formula	case	theory	remark	result
Si0.5Ge0.5(100)-2×1 with 1 ML of Cl (one on every dimer atom)	surface Ge atom (bonded to 3 Si, and to C of the adsorbate; 2.0 Å below the adsorbate-free surface's top heavy atom) beside reacted GaMe3 (split into C2H6ClGa (with Cl from the slab, on Cl) and CH3 (on Ge)), surface coverage 0.82 nm⁻²	r2SCAN ΔSCF on r2SCAN+rVV10 geometries	its lab check passed, but had no case like this; one random arrangement of the alloy; a 3p hole stands in for the 3d one; other products may be lower	core-level Ge 3d5/2 binding energy (from the vacuum level of the adsorbate-free surface, calibrated to one measured line) 35.04 eV; core-level Ge 3d5/2 binding-energy shift (relative to the substrate's own line) 0.05 eV; initial-state part of the Ge 3d5/2 shift (relative to the substrate's own line) -0.16 eV; final-state (screening) part of the Ge 3d5/2 shift (relative to the substrate's own line) 0.21 eV
clean Ge(100)-p(2×2) with buckled dimers	surface Ge atom (bonded to 2 Ge, and to C of the adsorbate; level with the adsorbate-free surface's top heavy atom) beside reacted CH2 (inserted into a surface Ge-Ge bond), surface coverage 0.78 nm⁻²	PBEsol ΔSCF on r2SCAN+rVV10 geometries	a 3p hole stands in for the 3d one; other products may be lower	core-level Ge 3d5/2 binding energy (from the vacuum level of the adsorbate-free surface, calibrated to one measured line) 33.57 eV; core-level Ge 3d5/2 binding-energy shift (relative to the substrate's own line) -0.25 eV